Calculated properties

At the HSE level, a P–vacancy defect pair (P(Si)–V(Si)) in 4H-carborundum (space group #186) (4H polytype, charge -2, spin 1/2, on the hexagonal site of Si and the quasi-cubic site of Si, about C1 symmetry, nucleus: C with 3 Si at 1.83 Å, with the most spin) shows an A_iso(¹³C) of 116 MHz, an axial component b of the carbon-13 hyperfine tensor (A∥ = a + 2b) of 57.3 MHz, a site spin magnetisation (Voronoi-cell integration) of 0.657 electrons, a s-projected spin magnetization within the atom's PAW sphere of 0.027 electrons and a local p-channel spin population (PAW-sphere projection) of 0.326 electrons.